Computed values

The reaction AlHMe2 → AlMe2* + H* (AlHMe2 = hydridodimethylaluminium) at a full inhibitor layer of aniline (bound by aniline → C6H6N* + ½ H2; 5.4 per nm²) on clean (111) surface of copper (supercell area of 1.48 nm²) was studied in rev-vdW-DF2//r2SCAN+rVV10 (remark: not checked against measurements; includes a rearrangement of the surface; other bonds change too; the inhibitors move aside, over an unknown barrier), where its reaction energy (from the separated reactants to the adsorbed products) equals -0.15 eV. The reaction O-H* + MoF6 → O-MoF5* + HF (with that O pulled off the surface in the product's settled form) on amorphous InGaZnO4 with 6.9 OH per nm² (1.16 nm² cell) was studied in optB88-vdW//r2SCAN+rVV10 (remark: not checked against measurements; one patch of a glass that a learned potential made; the slab has a lower form), where its reaction energy (from the separated reactants to the separated products, with the surface annealed) equals -0.91 eV. Within rev-vdW-DF2//r2SCAN+rVV10, the reaction C2H5O* + H2 → EtOH + H* at a full inhibitor layer of ethanol (bound by EtOH → C2H5O* + H*; 5.1 per nm²) on bare C54-TiSi2(001) (1.57 nm² cell) (remark: r2SCAN+rVV10 missed its lab check on layers' densities and losses; other bonds change too; the reference surface relaxed to a lower form; the slab has a lower form; the surface rearranged as it relaxed) is found to have a reaction energy (from the separated reactants to the adsorbed products) of 0.44 eV, a reaction energy (from the separated reactants to the separated products) of 1.47 eV and a desorption energy of the gaseous product of 1.04 eV. The reaction RuCpEt(CO)2 → Ru(C5H5)Et(CO)* + CO* (RuCpEt(CO)2 = dicarbonyl(cyclopentadienyl)(ethyl)ruthenium) at a full inhibitor layer of aniline (bound by aniline → C6H6N* + ½ H2; 4.5 per nm²), less one molecule per cell, on bare TiN(100) (1.78 nm² cell) was studied in optB88-vdW//r2SCAN+rVV10 (remark: not checked against measurements), where its reaction energy (from the separated reactants to the adsorbed products) equals 0.57 eV. The reaction Si-H* + RuCp2 → Si-Ru(C5H5)* + CpH (with further changes of bonds; RuCp2 = bis(cyclopentadienyl)ruthenium) on (2×1)-reconstructed Si0.5Ge0.5(100) with each dimer atom capped by one H (supercell area of 1.22 nm²) was studied in optB88-vdW//r2SCAN+rVV10 (remark: not checked against measurements; one random arrangement of the alloy; the gaseous product is hardly bound there), where its reaction energy (from the separated reactants to the adsorbed products) equals 0.82 eV. The reaction O-H* + Ni(dmap)2 → O-Ni(dmap)* + Hdmap (Ni(dmap)2 = bis(1-dimethylamino-2-propoxo)nickel) on amorphous SiO2 with 4.1 OH per nm² (1.45 nm² cell) was studied in r2SCAN+rVV10 (remark: not checked against measurements; one patch of a glass that a learned potential made; the slab has a lower form), where its reaction energy (from the separated reactants to the adsorbed products) equals -1.83 eV, its reaction energy (from the separated reactants to the separated products) equals -0.28 eV and its desorption energy of the gaseous product equals 1.54 eV. Within rev-vdW-DF2//r2SCAN+rVV10, the reaction MoO2Cl2 → MoOCl2* + O* at a full inhibitor layer of aniline (bound by aniline → C6H6N* + ½ H2; 2.7 per nm²) on bare W(110) (1.48 nm² cell) (remark: not checked against measurements; other bonds change too) is found to have a reaction energy (from the separated reactants to the adsorbed products) of -2.66 eV. The reaction O-[C6H11]* + Hf(NMe2)4 → O-Hf(NMe2)3* + [C6H11]NMe2 (Hf(NMe2)4 = tetrakis(dimethylamido)hafnium) at a full inhibitor layer of 3-hexyne (bound by hexyne + H* → C6H11*; 2.7 per nm²) on amorphous WO3 with an OH density of 4.1 nm⁻², as a model of native W oxide (supercell area of 1.46 nm²) was studied in rev-vdW-DF2//r2SCAN+rVV10 (remark: not checked against measurements; a surface atom is drawn up, over an unknown barrier; one patch of a glass that a learned potential made), where its reaction energy (from the separated reactants to the adsorbed products) equals 0.47 eV and its reaction energy (from the separated reactants to the separated products) equals -0.48 eV. The reaction C4H11O3Si* + H2O → Si(nBu)(OH)3 + OH* at a full inhibitor layer of butyltrihydroxysilane (bound by Si(nBu)(OH)3 → SiC4H11O3* + ½ H2; 5.1 per nm²) on clean (0001) surface of ruthenium (supercell area of 1.57 nm²) was studied in optB88-vdW//r2SCAN+rVV10 (remark: r2SCAN+rVV10 missed its lab check on layers' densities and losses), where its reaction energy (from the separated reactants to the separated products) equals 1.16 eV. Within HSE06-D3(BJ)//r2SCAN+rVV10, the reaction O-H* + MoCl5 → O-MoCl4* + HCl at a full inhibitor layer of pyridine (bound by pyridine → C5H4N* + H*; 2.0 per nm²) on amorphous MoO3 with 4.1 OH/nm² (model of the native oxide on Mo) (supercell area of 1.46 nm²) (remark: not checked against measurements; a structure isn't fully relaxed; one patch of a glass that a learned potential made) is found to have a reaction energy (from the separated reactants to the separated products) of -1.40 eV. The reaction O-H* + HfCl4 → O-HfCl3* + HCl at a full inhibitor layer of pivalic acid (bound by tBuCOOH + OH* → C5H9O2* + H2O; 3.3 per nm²) on amorphous HfO2 with 6.7×10¹⁴ OH/cm² (supercell area of 1.19 nm²) was studied in ωB97M-V//r2SCAN+rVV10 (remark: not checked against measurements; one patch of a glass that a learned potential made; the inhibitors move aside, over an unknown barrier), where its reaction energy (from the separated reactants to the adsorbed products) equals -1.32 eV and its reaction energy (from the separated reactants to the separated products) equals -0.53 eV. Within ωB97M-V//r2SCAN+rVV10, the reaction Ru(acac)2(CO)2 → RuC12H14O6* (in which its C bonds to the surface's O; Ru(acac)2(CO)2 = bis(acetylacetonato)dicarbonylruthenium) on amorphous TiO2 with 4.1×10¹⁴ OH/cm² (supercell area of 1.46 nm²) (remark: not checked against measurements; one patch of a glass that a learned potential made) is found to have a reaction energy (from the separated reactants to the adsorbed products) of -0.47 eV. Within optB88-vdW//r2SCAN+rVV10, the reaction Ru(EtCp)(NC4H4) → Ru(EtCp)* + NC4H4* (Ru(EtCp)(NC4H4) = (ethylcyclopentadienyl)(pyrrolyl)ruthenium) on bare cubic TaN(100), distorted (1.54 nm² cell) (remark: not checked against measurements; a structure isn't fully relaxed; its electronic state is in doubt; the ideal slab's distortion is peculiar to this cell) is found to have a reaction energy (from the separated reactants to the adsorbed products) of -3.50 eV. The reaction Mo(CO)6 → Mo(CO)5* + CO* at a full inhibitor layer of N,N-dimethylaniline (bound by PhNMe2 → C8H10N* + ½ H2; 2.0 per nm²), less one molecule per cell, on clean (110) surface of molybdenum (supercell area of 1.54 nm²) was studied in optB88-vdW//r2SCAN+rVV10 (remark: not checked against measurements), where its reaction energy (from the separated reactants to the adsorbed products) equals -4.96 eV. Within HSE06-D3(BJ)//r2SCAN+rVV10, the reaction O-[C8H11O2Si]* + MoO2Cl2 → O-MoO2Cl* + [C8H11O2Si]Cl at a full inhibitor layer of trimethoxy(phenyl)silane (bound by SiPh(OMe)3 + H* → SiC8H11O2* + CH4O; 1.8 per nm²), less one molecule per cell, on amorphous Al2O3 with 7.2×10¹⁴ OH/cm² (supercell area of 1.11 nm²) (remark: not checked against measurements; one patch of a glass that a learned potential made; the slab has a lower form) is found to have a reaction energy (from the separated reactants to the adsorbed products) of -0.65 eV. Within ωB97M-V//r2SCAN+rVV10, the reaction RuH(chd)(CO)2* + H2 → RuH(chd)(CO)(H2)* + CO on Si(100)-(2×1), with one H on each dimer atom, carrying the product of Ru(chd)(CO)3 → Ru(chd)(CO)2* + CO (1.18 nm² cell) (remark: not checked against measurements; other bonds change too) is found to have a reaction energy (from the separated reactants to the adsorbed products) of 0.86 eV, a reaction energy (from the separated reactants to the separated products) of 1.02 eV and a desorption energy of the gaseous product of 0.16 eV. Within rev-vdW-DF2//r2SCAN+rVV10, the reaction B2H6 → B2H5* + H* (with further changes of bonds) on Ge(100)-(2×1), with one H on each dimer atom (1.28 nm² cell) (remark: not checked against measurements; other bonds change too) is found to have a reaction energy (from the separated reactants to the adsorbed products) of 1.38 eV. Within rev-vdW-DF2//r2SCAN+rVV10, the reaction Ru(dmbd)(CO)3 → Ru(dmbd)(CO)2* + CO (Ru(dmbd)(CO)3 = tricarbonyl(2,3-dimethylbutadiene)ruthenium) on β-Si3N4(0001) with 6.0 Cl and 6.0 NH per nm² (1.50 nm² cell) (remark: not checked against measurements) is found to have a reaction energy (from the separated reactants to the adsorbed products) of 1.15 eV, a reaction energy (from the separated reactants to the separated products) of 1.24 eV and a desorption energy of the gaseous product of 0.09 eV. The reaction C6H11* + H2O → C6H12O + H* at a full inhibitor layer of 3-hexyne (bound by hexyne + H* → C6H11*; 2.8 per nm²) on wurtzite CoO(0001) with 5.7 bridging OH per nm² (a model of cobalt's native oxide) (1.40 nm² cell) was studied in HSE06-D3(BJ)//r2SCAN+rVV10 (remark: r2SCAN+rVV10 missed its lab check on layers' densities and losses), where its reaction energy (from the separated reactants to the adsorbed products) equals -0.01 eV, its reaction energy (from the separated reactants to the separated products) equals 1.11 eV and its desorption energy of the gaseous product equals 1.12 eV. Within optB88-vdW//r2SCAN+rVV10, the reaction [C6H5N]H* + Hf(NMe2)4 → [C6H5N]Hf(NMe2)3* + HNMe2 (Hf(NMe2)4 = tetrakis(dimethylamido)hafnium) at a full inhibitor layer of aniline (bound by aniline + OH* → C6H6N* + H2O; 3.3 per nm²) on hydroxylated (0001) surface of hexagonal La2O3 with 10.0 OH groups per nm² (supercell area of 1.20 nm²) (remark: not checked against measurements; other bonds change too; the slab has a lower form; the surface has many forms, and lower ones may exist) is found to have a reaction energy (from the separated reactants to the adsorbed products) of 0.56 eV and a reaction energy (from the separated reactants to the separated products) of 0.35 eV.